Calculated properties

We ran r²SCAN+rVV10 on monoclinic TlNbOI$_4$ (C2, #5) and found that its ΔH$_f$ is -1.08 eV per atom. We ran r²SCAN on cubic CoPtBe$_2$ (Fm$\bar{3}$m, #225) and found that its ΔH$_f$ is -0.56 eV per atom.